Calculations on a surface Mo atom (bonded to O and 10 Mo, and to Cl of the adsorbate; 1.1 Å below the adsorbate-free surface's top heavy atom; one of 2 alike) beside reacted SiHCl3 (split into Cl2HSi (on O) and Cl (on Mo)) on Mo(110), with half a layer of O in threefold hollows (2×1) (coverage 0.89 per nm²) with PBEsol ΔSCF on r2SCAN+rVV10 geometries (remark: its lab check passed, but had no case like this; other products may be lower) yield a Mo 3d5/2 binding energy (referenced to the Fermi level, calibrated to one measured line) of 228.06 eV and a Mo 3d5/2 BE shift from the substrate signal of 0.16 eV.